Computed values

Formula & Symmetry & System & Theory & Remark & Result & experiment \\
\hline
diaspore (HAlO₂) & Pnma, no. 62 & (010) slab, 7.1 Å thin film & r²SCAN & - & EA 2.22 eV & - \\
altaite (lead telluride) & - & (110) slab, 9.2 Å thin film & HSE06 & - & ionization potential 5.05 eV & PbTe (Fm-3m): ionisation energy 5 eV (photoemission threshold) \\
Hf₂Zr₂Se₃S₅ & - & ultrathin sheet & PBE & - & ionization potential 5.99 eV & - \\
indium bismuthide (InBi) & - & (110)-oriented slab, t ≈ 10 Å, outermost Bi atoms replaced with As & PW91 & - & EA 4.46 eV & - \\
GaAlP₂ & R3m, no. 160 & - & PBE & - & B0 80 GPa & - \\
In₃GaP₂As₂ & Amm2, no. 38 & - & PBEsol & - & calculated energy separation between the highest filled and lowest empty states 0.065 eV & - \\
KCuS₂ (100) surface & Cmcm, no. 63 & 8.1 Å thin film & PBEsol+D3(BJ) & - & ionization potential 4.56 eV & - \\
MgZnSSe (112̄0) surface & P3m1, no. 156 & 7.9 Å thin film & PBEsol & - & ionization potential 6.15 eV & - \\
bismuth-I & - & - & PBEsol & doubtful & mean density of states in a window of roughly ±0.4 eV centred on EF 0.250 states/eV per atom & - \\
BeZnO₂ & I4̄2d, no. 122 & gold incorporated on the zinc sublattice (Au_{Zn}), 1 of 10 replaced & r²SCAN & - & total spin magnetic moment of the cell 1 Bohr magnetons; largest local magnetic moment (spin contribution) 0.421 Bohr magnetons & - \\
GeSiCSn & P3m1 & - & rev-vdW-DF2 & doubtful: it includes the strain energy of another functional's geometry & E_f 0.46 eV/atom & - \\
Mg₂TeSe & P4̄m2, no. 115 & iodine incorporated on the tellurium sublattice (I_{Te}), 1 of 8 replaced & PET-OMat-S+D3(BJ) (machine-learned potential) & - & substitution energy E_sub 0.31 eV & - \\